Calculated properties

According to r2SCAN, the (10-11) surface of Tl3SbS3 [R3m] has a surface formation energy of 0.1 J m⁻².
At the r²SCAN+rVV10 level, GaHf2Sb3 [P-4m2] shows a shear modulus G of 71 GPa and an E of 173 GPa.
At the r2SCAN level, Al3Ni2Gd [P6/mmm] shows a crystal density of 6.21 g/cm^3, an E_hull (compound itself excluded from the hull) of -9 meV atom⁻¹, a cohesive energy of 4.67 eV atom⁻¹ and an electronic density of states at the Fermi level N(EF) of 0.34 per eV per atom.
According to r2SCAN, Nb2Ta4C5 [C2/m] has a shear modulus G of 179 GPa and an E of 440 GPa.
According to PBEsol, TaZr2C2 [C2/c] has a ΔHf of -0.8 eV atom⁻¹.
According to r²SCAN+rVV10, Y11La4S22 [C2/m] has a shear modulus G of 36 GPa and an E of 94 GPa.
At the r2SCAN level, La2IrPd3Ge4 [P-4m2] shows a theoretical band gap of 0.0 eV.
At the r2SCAN level, VTi3C4 (010) [Cmmm] shows a surface formation energy of 1.6 J m⁻².